Calculations on intermetallic Mn₂Co₅Pt (space group P4mm, #99) with PET-OMat-S (machine-learned potential) yield a C44 of 116.4 GPa, a Poisson's ratio from the Hill-averaged bulk and shear moduli of 0.320, an aggregate compressional wave velocity VP of 4.963 km/s, a speed of sound (shear waves, polycrystal) of 2.556 km/s and a Debye temperature from elastic wave velocities of 370.6 K. With HSE06+D3(BJ), we obtain for Hf₄S₂Se₅Te (space group P3m1, #156) a density of electronic states g(E) within roughly 0.4 eV on either side of the Fermi level of 0.130 states/eV per atom. Calculations on Sn₇Pb₇Si₂ (tin lead silicide) (space group P3m1, #156) with SevenNet-l3i5 (machine-learned potential) (remark: doubtful: it relaxed to a cell whose proportions differ from the given one's by over 8%) yield a formation energy from the elements of 0.20 eV atom⁻¹. Calculations on C₂P₂Ti₃V (space group P-3m1, #164) (uniaxial [0001] strain of +3.6%, laterally clamped) with MACE-MPA-0 (machine-learned potential) yield an E(ε) − E(0) of 15.62 meV per atom and a uniaxial stress σ (positive in tension) of 11.11 GPa. Calculations on LaAg2O4 (space group I41/a) (-1.5% biaxial strain in the (001) plane) with SG4 yield a mean atomic volume of 13.2 A^3/atom. With TPSS, we obtain for Ge₂IrPtSi₂ (space group R-3m, #166) a density of electronic states g(E) within roughly 0.2 eV on either side of the Fermi level of 0.211 states/eV per atom. With HSE06+D3(BJ), we obtain for Ga₂SSeTe (space group Pm, #6) a calculated Eg of 1.10 eV. Calculations on AsIn₆P₄Sb (space group P3m1, #156) with DFT (r2SCAN) yield a length of lattice vector a of 4.262 Å, a c-axis lattice parameter of 21.11 Å, a volumetric mass density of 5.047 g/cm3, a mean nearest-neighbor separation of 2.596 Å, a shortest center-to-vertex distance in the In coordination polyhedron of 2.566 Å and a distance from In to its farthest first-shell neighbor of 2.834 Å.